Simulation summary

The (101) facet of Ir-Pt compound Ir$_{5}$Pt [P4/mmm] (10.6 Å film) was studied in HSE06, where its calculated E$_{g}$ equals 0.0 eV. A neutral Be vacancy (V$_{\mathrm{Be}}$) (site 1 of 2) in Be$_{2}$H$_{3}$BO$_{5}$ [P1] (33-atom cell) was studied in rVV10, where its total spin magnetic moment of the cell equals 2 Bohr magnetons and its maximum local spin moment equals 0.287 Bohr magnetons. Within HSEsol, the (110) facet of Mg-Ir compound MgIr$_{4}$ [I4/m] (8.6 Å film) is found to have a calculated E$_{g}$ of 0.0 eV. tantalum tungsten boride (TaWB) [P4/mbm] was studied in BEEF-vdW, where its calculated E$_{g}$ equals 0.0 eV. Within HSE06, a Zn atom occupying an In lattice site (Zn$_{\mathrm{In}}$) in Ag-In compound Ag$_{3}$In [C2/m] (1 in 8) is found to have a density of states within about 0.4 eV of the Fermi energy of 0.270 states/eV per atom. The (010) facet of yttrium zinc silicide (Y$_{3}$Zn$_{2}$Si$_{4}$) [C2/m] (8.1 Å film) was studied in optB88-vdW (remark: doubtful: it includes the strain energy of another functional's geometry), where its surface energy per unit area equals 1.3 J/m². A Li atom occupying a Pb lattice site (Li$_{\mathrm{Pb}}$) (site 2 of 3) in lead tin sulfide (Pb$_{3}$SnS$_{4}$) [P2$_{1}$/m] (1 in 12) was studied in r2SCAN+rVV10 (remark: doubtful), where its substitutional energy equals -0.8 eV. Within PBEsol, neutral antisite Ga on the Hf sublattice (Ga$_{\mathrm{Hf}}$) in Hf-Mo-Ga compound Hf$_{2}$MoGa$_{5}$ [I4/mmm] (32-atom cell, from the pure elements) is found to have an E$_{f}$ of 1.6 eV. The (100) facet of W-Ru compound WRu$_{3}$ [I4/mmm] (9.5 Å film) was studied in r2SCAN, where its average nearest-neighbor distance equals 2.619 Å, its distance between the top and bottom atomic planes of the slab equals 7.562 Å and its minimum nearest-neighbour distance equals 2.574 Å. Within r2SCAN+D3(BJ), a neutral H vacancy (V$_{\mathrm{H}}$) (site 2 of 2) in LiH$_{3}$O$_{2}$ [C2/m] (48-atom cell) is found to have a total spin magnetic moment of the cell of 1 Bohr magnetons. the La-Ru-Cu compound La$_{4}$RuCu$_{3}$ [Pmm2] was studied in r2SCAN+SOC, where its density of states within about 0.4 eV of the Fermi energy equals 0.798 states/eV per atom. A neutral H interstitial defect (H$_{\mathrm{i}}$) in NiSrTeO$_{6}$ [P312] (27-atom cell) was studied in r2SCAN, where its total spin magnetic moment of the cell equals 1 Bohr magnetons and its maximum local spin moment equals 0.850 Bohr magnetons. Within r2SCAN, a (10-10) film of Mg3Ir2PdIn3 (about 13 Å thick (on the ordered crystal's own axes), with Hg for the outermost In) is found to have a WF of 4.2 eV. Within PBEsol, Hg substituting for Ag in AgCu2AuSn2 [C2/c] (1 in 6) is found to have a unit cell dimension a of 5.818 Å, a b-axis length of 12.62 Å, a cell parameter along the c axis of 5.864 Å, an average nearest-neighbor distance at the 10-coordinate dopant site of 2.909 Å and a change in cell volume per atom of 0.999 %. The (10$\bar{1}$0) facet of zirconium copper telluride (Zr$_{6}$CuTe$_{2}$) [P$\bar{6}$2m] (19.7 Å film) was studied in optB88-vdW, where its density of states within about 0.2 eV of the Fermi energy equals 1.000 states/eV per atom. A neutral Cl vacancy (V$_{\mathrm{Cl}}$) in thallium mercury indium chloride (TlHgInCl$_{6}$) [P312] (27-atom cell, from the pure elements) was studied in PBEsol, where its E$_{f}$ equals 2.4 eV.